Hg3Be5S7Se [P3m1, #156] / DFT-PBEsol / hole mass (harmonic mean over directions): 0.477 m_e